DFT results

WC in P63mc, -1% biaxial strain in the (0001) plane by PBEsol -> calculated band gap 0.00 eV; vs observed: unstrained WC (P-6m2): band gap = 0 eV (a metal, no gap)
In₃Ga₂AlP₆ in C222, no. 21, on the lattice of In3Ga2AlAs6 by PBEsol -> elastic Debye temperature 345.4 K
ordered Hf₀.₅Zr₀.₅N in P-6m2, no. 187, +0.5% uniaxial strain along [1-100] by LAK -> density of states within about 0.2 eV of the Fermi level 0.255 states/eV per atom, energy relative to the unstrained cell 0.385 meV/atom, uniaxial stress, positive in tension 2.241 GPa
cubic perovskite KMnF₃ in Pm-3m, no. 221, +1% biaxial strain in the (001) plane by BLYP -> magnetic moment 0.00 μB per atom
HgCl₂ in R-3m, no. 166 by HSE06@PBE -> calculated band gap 3.21 eV; vs observed: HgCl2 (Pnma): band gap = 4.4 eV
Mg3P2 in Pn-3m by LDA -> calculated band gap 0.98 eV; vs observed: Mg3P2 (Ia-3): band gap = 1.6 eV (approximate value)
ThBi₂ in P4/nmm, no. 129, at 2 GPa by r²SCAN -> lattice constant a 4.507 Å, lattice constant c 9.256 Å, density 11.48 g/cm³, mean distance to the nearest neighbour 3.251 Å, shortest distance from Th to its first shell of neighbours 3.283 Å, longest distance from Th to its first shell of neighbours 3.423 Å; vs observed: ThBi2 (C38, P4/nmm) at ambient pressure: a = 4.492 Å
Sc₂InAlO₆ in R3, no. 146, at 6 GPa by r2SCAN+D3(BJ)-ATM -> mean electronic relative permittivity 4.071, long-wavelength refractive index (mean over directions) 2.018, birefringence (extraordinary less ordinary index) -0.059
hexagonal K₂CO₃ by PBE -> lowest optical phonon at the zone centre (negative if imaginary) 44.06 cm⁻¹, mean electronic relative permittivity 2.260, long-wavelength refractive index (mean over directions) 1.503, birefringence (extraordinary less ordinary index) -0.140; vs observed: K2CO3 (monoclinic): refractive index = 1.531 (at 589 nm, single value listed)
NiTi₂P₂O₁₀ in P2₁/c, no. 14 by r²SCAN -> magnetic moment 0.13 μB per atom
TiWN₂ in P-6m2, no. 187, P-6m2 order with 8% unlike pairs by MS2 (remark: doubtful: it includes the strain energy of another functional's geometry) -> formation energy -0.88 eV per atom
SbB₇N₈ in Amm2, no. 38, on the lattice of AlB7N8 by rev-vdW-DF2 (remark: doubtful) -> density of states within about 0.4 eV of the Fermi level 0.205 states/eV per atom
wurtzite BeS in P63mc by WC -> hole mass (harmonic mean over directions) 0.580 m_e
GaSe, sheet by r2SCAN+D3(BJ)-ATM -> lowest optical phonon at the zone centre (negative if imaginary) 57.84 cm⁻¹
CuMg₄P₃ in P-6m2, no. 187, at 1 GPa by LAK -> density of states within about 0.2 eV of the Fermi level 0.272 states/eV per atom
β-Sn in I4₁/amd, no. 141 by WC -> density of states within about 0.2 eV of the Fermi level 0.508 states/eV per atom, mean Fermi velocity 12.29 10⁵ m/s